Simulation summary

When GaBP₂ (112̄0) (P3m1) (slab thickness = 3.5 Å) is calculated with LDA, the calculated band gap is 1.36 eV.
When gallium at the zinc position in CaZnO₂ (P3₁21) (1 out of 9) is calculated with PBEsol, the substitution energy is 0.14 eV.
When YCoAl₂ (001) (Cmcm) (slab thickness = 7.0 Å) is calculated with SOGGA, the workfunction is 3.95 eV.
We ran mBEEF on a freestanding sheet of PbAt₂ (P6₃mc) (1 monolayer) and found that its CBM depth below vacuum is 3.90 eV.
We ran optB88-vdW on A15 V₃Au and found that its electronic density of states near the Fermi level (within about 0.4 eV) is 1.421 states/eV per atom.
When a freestanding sheet of MnNi₂S₆ (C2/m) (1 monolayer) is calculated with r²SCAN+rVV10, the CBM depth below vacuum is 5.53 eV.
When BeHgZn₃Te₅ (Imm2) is calculated with r2SCAN, the ΔHf is -0.45 eV/atom.
We ran PBEsol on arsenic at the germanium position in La₂Co₂GeSi (P4mm) (1 out of 4) and found that its lattice parameter a is 4.061 Å, its unit-cell parameter c is 7.068 Å, its average nearest-neighbor distance at the 4-coordinate dopant site is 2.376 Å and its atomic volume change ΔΩ/Ω0 is -0.109 %.